Computed values

## O-covered Pt(111) (0.25 ML, fcc sites, 2×2), surface Pt atom (bonded to 12 Pt; 3.5 Å below the surface's top heavy atom; one of 16 alike)
RPBE ΔSCF on r2SCAN+rVV10 geometries results
Pt 4f7/2 BE (vs. EF, one-point calibration to experiment): 70.99 eV
binding energy offset of the platinum 4f7/2 photoemission peak from the substrate's own peak: -0.07 eV